Calculated properties

Task: estimate the DFT (r2SCAN) result for the (20-1) surface of NaGe6As6 (C2/m) (outermost layer As, subsurface Ge).
Answer: specific surface energy 0.10 J/m^2

Task: estimate the DFT (r2SCAN) result for the (100) surface of Zr6Rh2N (C2/m) (ending in Rh over 2 Zr).
Answer: specific surface energy 2.04 J/m^2

Task: estimate the DFT (r2SCAN) result for the (001) surface of B2AsP (P-4m2) (outermost layer half a plane of As, subsurface B).
Answer: specific surface energy 2.78 J/m^2

Q: What does r²SCAN+rVV10 give for the (001) surface of Zn(N3)2 (P21/c) (outermost layer N, subsurface N, N (out of 3 N), N, 2 N (out of 3 N), Zn and N)?
A: The specific surface energy is 0.25 J/m^2.

Q: What does DFT (r2SCAN) give for the (010) surface of Y2RhSi2 (C2/m) (outermost layer Y2RhSi2, subsurface Y2RhSi2)?
A: The specific surface energy is 1.79 J/m^2.

Task: estimate the DFT (r2SCAN) result for the (001) surface of IrP3O9 (P-1) (outermost layer half a plane of Ir, subsurface O).
Answer: specific surface energy 1.24 J/m^2

Task: estimate the DFT (r2SCAN) result for the (110) surface of rock salt YP (Fm-3m) (outermost layer half a plane of YP, subsurface YP).
Answer: specific surface energy 1.27 J/m^2

Q: What does DFT (r2SCAN) give for the (011) surface of TcP3 (Pnma) (outermost layer P, subsurface TcP2)?
A: The specific surface energy is 1.28 J/m^2.

Q: What does DFT (r2SCAN) give for the (0001) surface of V3S4 (P63/m) (outermost layer V3S4, subsurface V3S4)?
A: The specific surface energy is 0.86 J/m^2.

Task: estimate the DFT (r2SCAN) result for the (010) surface of clinoenstatite (MgSiO3) (P21/c) (outermost layer half a plane of O, subsurface MgO).
Answer: specific surface energy 1.21 J/m^2

Q: What does DFT (r2SCAN) give for the (100) surface of SrCuSbOSe2 (P21/m) (ending in Se over Sb)?
A: The specific surface energy is 0.32 J/m^2.

Q: What does DFT (r2SCAN) give for the (110) surface of YCr2Al20 (Fd-3m) (outermost layer half a plane of CrAl, subsurface 2 Al)?
A: The specific surface energy is 1.15 J/m^2.

Q: What does DFT (r2SCAN) give for the (001) surface of ScNi2Si2 (I4/mmm) (outermost layer half a plane of Sc, subsurface Si)?
A: The specific surface energy is 1.98 J/m^2.

Task: estimate the DFT (r2SCAN) result for the (01-12) surface of Ba2Sr6Ca3 (R-3m) (outermost layer Ca, subsurface Sr).
Answer: specific surface energy 0.40 J/m^2

Q: What does r²SCAN+rVV10 give for the (010) surface of IrBi2 (P21/c) (outermost layer Bi, subsurface Ir)?
A: The specific surface energy is 1.09 J/m^2.

Task: estimate the DFT (r2SCAN) result for the (101) surface of Ag2ZnSnS4 (I-42m) (outermost layer half a plane of Zn, subsurface S).
Answer: specific surface energy 0.54 J/m^2

Q: What does r²SCAN+U give for the (10-14) surface of InCrF6 (R-3) (outermost layer F, subsurface F and InCrF2)?
A: The specific surface energy is 1.07 J/m^2.

Q: What does r²SCAN+rVV10 give for the (010) surface of C18H12CuKN2O2 (P-1) (ending in H over H (out of CH), half a plane of H, C, half a plane of C, C (out of C2H), half a plane of C, half a plane of C, H, CH (out of C2H), half a plane of C, H, N, half a plane of H, C (out of CH), H, 2 C, C and H)?
A: The specific surface energy is 0.17 J/m^2.

Q: What does DFT (r2SCAN) give for the (101) surface of Cs2WO4 (Pnma) (outermost layer 2 O, subsurface Cs)?
A: The specific surface energy is 0.21 J/m^2.

Q: What does r²SCAN+rVV10 give for the (001) surface of PrTeCl (P4/nmm) (ending in half a plane of Cl over Pr)?
A: The specific surface energy is 0.63 J/m^2.

Task: estimate the DFT (r2SCAN) result for the (001) surface of MgCdZn2O4 (I-42m) (ending in half a plane of Zn over 2 O).
Answer: specific surface energy 1.66 J/m^2

Task: estimate the DFT (r2SCAN) result for the (10-10) surface of Zr2Fe3Si (P63/mmc) (outermost layer Zr2Fe, subsurface 2 Fe).
Answer: specific surface energy 2.39 J/m^2

Q: What does DFT (r2SCAN) give for the (11-20) surface of MgS (R3m) (outermost layer MgS, subsurface MgS)?
A: The specific surface energy is 0.66 J/m^2.

Q: What does r²SCAN+rVV10 give for the (110) surface of Ag2TeS3 (Cmc21) (ending in 2 S over Ag)?
A: The specific surface energy is 0.18 J/m^2.

Q: What does DFT (r2SCAN) give for the (010) surface of CaZnO2 (Pna21) (outermost layer O, subsurface CaZn, O, O and CaZnO)?
A: The specific surface energy is 0.94 J/m^2.

Q: What does DFT (r2SCAN) give for the (0001) surface of ThAuSi (P-6m2) (outermost layer half a plane of Th, subsurface AuSi)?
A: The specific surface energy is 1.86 J/m^2.

Q: What does r²SCAN+U give for the (001) surface of HfV2O6 (C2/m) (outermost layer O, subsurface V)?
A: The specific surface energy is 0.66 J/m^2.

Task: estimate the DFT (r2SCAN) result for the (011) surface of Na4AuTl (Fmmm) (outermost layer Na, subsurface Na and Na).
Answer: specific surface energy 0.34 J/m^2

Task: estimate the r²SCAN+U result for the (10-1) surface of MnF3 (C2/c) (outermost layer F, subsurface MnF).
Answer: specific surface energy 0.54 J/m^2

Q: What does DFT (r2SCAN) give for the (001) surface of La6Co13Sn (I4/mcm) (outermost layer half a plane of Sn, subsurface 2 La)?
A: The specific surface energy is 0.94 J/m^2.

Q: What does r²SCAN+rVV10 give for the (010) surface of Cu2CdSnTe3S (Cm) (ending in half a plane of Te over Cu)?
A: The specific surface energy is 0.57 J/m^2.

Q: What does r²SCAN+rVV10 give for the (100) surface of Sb2Se3 (P21/m) (ending in Se over SbSe)?
A: The specific surface energy is 0.33 J/m^2.